DFT results

Crystal, Symmetry, System, Functional, Remark, Result
alpha-Cr, -, "neutral Crᵢ, calculated in a cell of 32 atoms", r2SCAN-L, -, density of states N(E) averaged over approximately EF ± 0.4 eV 0.820 states/eV per atom
Al₃CoY₃Si₂, P31m, -, mBEEF, -, density of states N(E) averaged over approximately EF ± 0.4 eV 0.296 states/eV per atom
NiLaSrO₄, I4mm, "Cd_{Ni}, 1 in every 5 substituted", r2SCAN+rVV10, -, density of states N(E) averaged over approximately EF ± 0.4 eV 0.102 states/eV per atom; spin polarization around the Fermi energy 95.73 %; net spin magnetisation per cell 3 μ_B; maximum spin magnetic moment on a single atom 0.787 μ_B
inverse Heusler CoMn₂Ge, -, -, LDA (VWN), -, density of states N(E) averaged over approximately EF ± 0.4 eV 0.839 states/eV per atom; spin polarization around the Fermi energy 54.72 %; maximum spin magnetic moment on a single atom 2.508 μ_B
TiNbMoCo, F-43m, -, DFT (PBEsol), -, density of states N(E) averaged over approximately EF ± 0.4 eV 0.702 states/eV per atom
Nb₄Ta₂CN₅, P6̄m2, "O_{N} (site 1 of 3), 1 in every 20 substituted", HSEsol, -, density of states N(E) averaged over approximately EF ± 0.4 eV 0.174 states/eV per atom
Ga₃IrTa₂, P6₃/mmc, "Ti_{Ta}, 1 in every 12 substituted", r2SCAN meta-GGA, -, density of states N(E) averaged over approximately EF ± 0.4 eV 0.497 states/eV per atom
Zn₂Pu, Fd3̄m, -, HISS, -, density of states N(E) averaged over approximately EF ± 0.4 eV 0.897 states/eV per atom; spin polarization around the Fermi energy 59.63 %; maximum spin magnetic moment on a single atom 5.069 μ_B
La₄Ge₃, I4̄3d, "neutral Laᵢ, calculated in a cell of 28 atoms", HISS+SOC, doubtful, density of states N(E) averaged over approximately EF ± 0.4 eV 0.431 states/eV per atom
Pt₂RhMg₃, P3̄m1, "Ca_{Mg} (next to 4 Pt and 4 Rh), 1 in every 24 substituted", TM, -, density of states N(E) averaged over approximately EF ± 0.4 eV 0.252 states/eV per atom
RhMn₂Se₄, P1, -, r2SCAN meta-GGA, -, density of states N(E) averaged over approximately EF ± 0.4 eV 0.382 states/eV per atom; spin polarization around the Fermi energy -33.21 %; maximum spin magnetic moment on a single atom 4.296 μ_B
CoTi, Pm3̄m, "Ni_{Co}, 1 in every 16 substituted", DFT (PBEsol), -, density of states N(E) averaged over approximately EF ± 0.4 eV 1.141 states/eV per atom; spin polarization around the Fermi energy 10.46 %; net spin magnetisation per cell 9.851 μ_B; maximum spin magnetic moment on a single atom 0.766 μ_B
Ca2Ag4Zn3Al, P-4m2, "neutral Ag vacancy (site 2 of 3), 30-atom cell", r2SCAN meta-GGA, doubtful, density of states N(E) averaged over approximately EF ± 0.4 eV 0.403 states/eV per atom
Al₃Cu₂NiZr₃, P31m, "Ag_{Cu}, 1 in every 6 substituted", N12-SX, -, density of states N(E) averaged over approximately EF ± 0.4 eV 0.377 states/eV per atom
PdCuAg6, Fmmm, -, DFT (PBEsol), doubtful: it relaxed to a cell whose proportions differ from the given one's by over 8%, density of states N(E) averaged over approximately EF ± 0.4 eV 0.321 states/eV per atom
Ta₃TiMg₃N₈, R3̄m, "neutral Mgᵢ, calculated in a cell of 30 atoms", DFT-LDA, -, density of states N(E) averaged over approximately EF ± 0.4 eV 0.253 states/eV per atom
ZrSbSe, C2/m, "Pb_{Sb}, 1 in every 10 substituted", DFT (PBEsol), -, density of states N(E) averaged over approximately EF ± 0.4 eV 0.235 states/eV per atom
MoWV₆, P4/mmm, -, DFT-LDA, -, density of states N(E) averaged over approximately EF ± 0.4 eV 1.392 states/eV per atom
MoWV₁₄, Cmmm, "neutral W_{V} (site 2 of 6), calculated in a cell of 32 atoms", OFR2, -, density of states N(E) averaged over approximately EF ± 0.4 eV 1.427 states/eV per atom
Al₂InNAs₂, Cm, "Si_{N}, 1 in every 6 substituted", DFT (PBEsol), -, density of states N(E) averaged over approximately EF ± 0.4 eV 0.151 states/eV per atom
Ti7BiGa4N4, P-3m1, far pair, HSE12s, -, density of states N(E) averaged over approximately EF ± 0.4 eV 0.346 states/eV per atom
CuSbSe, P2₁3, "Mn_{Cu}, doped with 25% manganese", DFT (PBEsol), -, density of states N(E) averaged over approximately EF ± 0.4 eV 0.470 states/eV per atom; spin polarization around the Fermi energy -23.06 %; net spin magnetisation per cell 2.017 μ_B; maximum spin magnetic moment on a single atom 2.164 μ_B
Nb₇TaAs₂P₆, Cm, "neutral V_{Nb} (site 2 of 7), calculated in a cell of 32 atoms", DFT (PBEsol), -, density of states N(E) averaged over approximately EF ± 0.4 eV 0.457 states/eV per atom
Ag2MnAlS4, I-4, "neutral Ag vacancy (site 2 of 2), 32-atom cell", DFT (PBEsol), "doubtful: the average over energy may be far from the value at the Fermi level itself, and can even change the other way", density of states N(E) averaged over approximately EF ± 0.4 eV 0.355 states/eV per atom
SnHf₄AsN₂, P6̄m2, -, HLE17, doubtful, density of states N(E) averaged over approximately EF ± 0.4 eV 0.417 states/eV per atom
Zr4AuIn3, P4/mmm, "neutral Au-on-In antisite (site 1 of 2), 32-atom cell", r2SCAN meta-GGA, -, density of states N(E) averaged over approximately EF ± 0.4 eV 0.677 states/eV per atom
Nb2WMo, F-43m, "neutral Nb vacancy (next to 4 Nb and 4 W), 32-atom cell", DFT (PBEsol), -, density of states N(E) averaged over approximately EF ± 0.4 eV 0.728 states/eV per atom
In₄CuAg, Fmmm, "Li_{Cu}, 1 in every 4 substituted", vdW-DF, -, density of states N(E) averaged over approximately EF ± 0.4 eV 0.371 states/eV per atom
Zn₅Pd, P6̄2m, "neutral V_{Pd}, calculated in a cell of 36 atoms", HSE06 hybrid DFT, -, density of states N(E) averaged over approximately EF ± 0.4 eV 0.222 states/eV per atom
AuZnGe, F-43m, "Mg substituting for Zn, 1 in 8", r2SCAN meta-GGA, -, density of states N(E) averaged over approximately EF ± 0.4 eV 0.270 states/eV per atom
IrMgSrO₆, P312, "neutral V_{O}, calculated in a cell of 27 atoms", HSE06 hybrid DFT, "doubtful: the run may have ended in a false, metastable or unconverged electronic or spin state", density of states N(E) averaged over approximately EF ± 0.4 eV 0.293 states/eV per atom
Sc2PAs, R-3m, "neutral Li interstitial, 28-atom cell", AM05, -, density of states N(E) averaged over approximately EF ± 0.4 eV 0.165 states/eV per atom